According to HSE06 hybrid DFT, bismuth substituting for zinc in ordered Mg0.5Zn0.5Se in P-4m2 (alloy with ordered site occupancies) has a distance from the Bi atom to its nearest neighbour, Se (charge +1) of 2.78 Å, a displacement of the Bi atom from the lattice site (charge +1) of 0.01 Å, a distance from the Bi atom to its nearest neighbour, Se (charge 0) of 2.77 Å, a displacement of the Bi atom from the lattice site (charge 0) of 0.69 Å, a distance from the Bi atom to its nearest neighbour, Se (charge -1) of 2.82 Å and a displacement of the Bi atom from the lattice site (charge -1) of 0.88 Å.
According to DD-RSH-CAM, bismuth substituting for germanium in α-GeSe in Pnma has a distance from the Bi atom to its nearest neighbour, Se (charge +1) of 2.72 Å, a displacement of the Bi atom from the lattice site (charge +1) of 0.17 Å, a distance from the Bi atom to its nearest neighbour, Se (charge -1) of 2.76 Å and a displacement of the Bi atom from the lattice site (charge -1) of 0.86 Å.
According to HSE06 hybrid DFT, Bi on Mo's site in free-standing monolayer 2H-MoSe2 (remark: such sites, shapes and spins missed their lab check) has a distance from the Bi atom to its nearest neighbour, Se (charge +1) of 2.76 Å, a Bader charge of the Bi atom (charge +1) of 1.12 e, a net spin moment (charge 0) of 1 μB, a distance from the Bi atom to its nearest neighbour, Se (charge 0) of 2.74 Å, a Bader charge of the Bi atom (charge 0) of 1.13 e and a distance from the Bi atom to its nearest neighbour, Se (charge -1) of 2.76 Å.